## bare CoSi2(111), ending in a Si-Co-Si trilayer, surface Co atom (bonded to 7 Si, and to Br of the adsorbate; 0.5 Å below the adsorbate-free surface's top heavy atom; one of 2 alike) beside reacted SiBr4 (split into Br2Si (on Co and Si) and 2 × Br (on Co and Si)), coverage 0.91 per nm²
r2SCAN+rVV10 results
remark: other products may be lower
d_min(Co–Si): 2.27 angstrom
distance from Co to its farthest bonded Si neighbor: 2.36 angstrom
interatomic distance of the Co-Br bond (substrate to adsorbate): 2.51 angstrom